First-principles data

compound; symmetry; system; functional; remark; result
Ga-Zn-O in the amorphous phase (Ga:Zn at. ratio 1:1); -; "Zn atom (bonded to 4 O; 3.45 Å from the defect) at an O vacancy holding one H (charge +1; as H on metal; the missing O was bonded to 2 Ga and 1 Zn; nearest metals Ga at 1.8 Å, Ga at 2.7 Å, Zn at 3.0 Å, Zn at 3.5 Å and Ga at 3.6 Å)"; HSE06 on r²SCAN geometries; "such values missed their lab check; a learned potential made the glass"; ⁶⁷Zn quadrupole coupling constant (C_Q) 16.9 MHz
the aqueous cleavage of the In-N bond of InF2(H2O)-NHIn(OH)2(H2O) (a cluster model of InN) by HF; -; 3 further explicit waters, etchant at 1 mol/L, a path on which the metal first binds the new group; LC-ωPBE-D3(BJ)/SMD//B3LYP-D4; "this method missed its lab check; the change with temperature is unreliable; the metal has fewer neighbors than in many solids, so may react far more easily than its film; the metal may hold too few waters; ωB97M-V's barriers on metals are below measured ones; forms with a further bridge, which can be much lower, were left out"; log10 of the pseudo-first-order Eyring rate constant per bond in s⁻¹ at 80 °C and 1 mol/L etchant 1.1
InP (F-43m) at 6.25% Sb occupancy of the P site (1.2×10²¹ Sb atoms per cm³); -; periodically repeated neutral impurity, at the pure host's r2SCAN+rVV10 lattice constants, SOC not included; TASK on r²SCAN geometries; not checked against measurements; "ratio of doped to pristine conduction band velocity where EF would lie with one electron per dopant, corrected for the array's zone folding 1.02; unfolded CB spectral weight at EF assuming 1 e⁻ per dopant 91 %; contribution of antimony orbitals to the conduction band at the hypothetical Fermi surface for one electron per dopant 1.6 %; replaced-atom character of the undoped conduction band at the energy corresponding to a filling of one electron per dopant 2.9 %"
gaseous SOCl2; -; name: thionyl chloride; binary-encounter-Bethe (BEB) theory on G0W0 levels//ωB97X-D3(BJ); not checked against measurements; "total electron-impact ionization cross section Q_ion(12 eV) 0.0685 Å²; total electron-impact ionization cross section Q_ion(15 eV) 1.20 Å²; total electron-impact ionization cross section Q_ion(20 eV) 3.62 Å²; total electron-impact ionization cross section Q_ion(30 eV) 7.21 Å²; total electron-impact ionization cross section Q_ion(50 eV) 10.3 Å²; total electron-impact ionization cross section Q_ion(70 eV) 11.0 Å²"
the reaction RhCl(CO)2* → RhCl(CO)* + CO* on Rh(211) precovered with 5.6 Cl per nm²; -; 1.07 nm² cell; optB88-vdW//rev-vdW-DF2; "the same calculation in rev-vdW-DF2 missed its lab check on clean surfaces' barriers; the layer rearranges into a higher form than its reference, and a lower one may exist; any barrier to entering the layer is left out"; transition-state level on the energy profile, with the gas-phase reactant as zero -2.61 eV
clean silicon (001) surface with a 2×1 reconstruction; -; "reaction SiH2Cl2(g) → SiHCl2* + H* (dissociative adsorption; SiHCl2 goes to the Sb atom and H to the Si atom) at the two atoms of one dimer (bare Si and bare Sb), periodic surface cell, 2.36 nm²"; HSE06-D3(BJ)//r²SCAN+rVV10; "not checked against measurements; a bare dimer is flat rather than buckled in some state"; "ΔE_ads before reaction (negative if bound) -0.66 eV; E_rxn at the most stable site found (product vs. separated reactants) -1.07 eV"
Al; Fm-3m; Os on Al's site at the 1/2⟨110⟩ edge dislocation, Burgers vector 1/2⟨110⟩, line along ⟨112⟩, glide plane (111), one defect per 9.8 Å of line; r²SCAN on PBEsol geometries; this method missed its lab check; defect–dislocation binding energy, positive for attraction 0.19 eV
MoO2Cl2/GaN(0001), H on 3/4 of the outermost Ga atoms; -; coverage 0.95 per nm², reacted: MoO2HCl2 (with H from the surface, on Ga and H); RPBE-D3//r²SCAN+rVV10; "not checked against measurements; the slab has an unscreened polarization field; other products may be lower"; ΔE_ads, reactive, from the gas phase (exothermic < 0) -1.35 eV
amorphous phase of In-Ga-Zn-O with 3:2:1 cation stoichiometry; -; "In atom (bonded to 6 O; 3.81 Å from the defect) at an O vacancy (charge 0; the missing O was bonded to 2 In and 1 Ga; nearest metals In at 1.7 Å, In at 1.9 Å, Ga at 2.6 Å, Ga at 3.1 Å and Ga at 3.4 Å)"; r²SCAN; "such values missed their lab check, which had only other elements; a learned potential made the glass"; "C_Q(¹¹⁵In) -161 MHz; EFG asymmetry parameter η 0.30"
gaseous TiCl3(NC4H8); -; name: trichloro(pyrrolidino)titanium; binary-encounter-Bethe (BEB) theory on G0W0 levels//ωB97X-D3(BJ); not checked against measurements; "total electron-impact ionization cross section at the peak 26.6 Å²; electron energy at the ionization cross section maximum 72 eV"
product complex for the gas-phase protonolysis reaction Al(CH3)2Cl + HBr → Al(CH3)2Br + HCl; -; multiplicity = 1; PBE0-D3(BJ)//ωB97X-D3(BJ); not checked against measurements; ΔH(298 K) relative to separated reactants -30.6 kJ mol⁻¹
SiFI surface species on tetragonal MoSi2(110) with Mo and Si in the outermost layer; -; -; RPBE//rev-vdW-DF2; "the same calculation in rev-vdW-DF2 missed its lab check; some starts fell apart, so it may be short-lived"; formation energy relative to HF(g), SiH4(g), HI(g) and H2(g) -2.24 eV